Computed values

Within DFT (r2SCAN), SrLaMgRuO6 (space group Pc) is found to have an energy of formation of -2.69 eV per atom.
ScCrN2 (space group R-3m) (at T = 300 K) was studied in DFT (r2SCAN), where its lattice thermal conductivity within one 100 nm grain (a) equals 26 W/(m K), its lattice thermal conductivity within one 100 nm grain (b) equals 26 W/(m K) and its lattice thermal conductivity within one 100 nm grain (c) equals 17 W/(m K).
Gd3BiO7 (space group P-1) was studied in DFT (r2SCAN), where its rms displacement at 298 K (O, a) equals 0.081 Å, its rms displacement at 298 K (O, b) equals 0.085 Å and its rms displacement at 298 K (O, c) equals 0.087 Å.
CsCl-type TiOs was studied in PBEsol + SOC, where its plasma energy equals 4.3 eV, its root mean square Fermi speed equals 0.73 ×10⁶ m/s, its states of both spins at Fermi level equals 0.19 per eV per atom, its electron phonon coupling lambda equals 0.10, its transport electron phonon coupling equals 0.09 and its phonon energy below which half of the transport coupling lies equals 29 meV.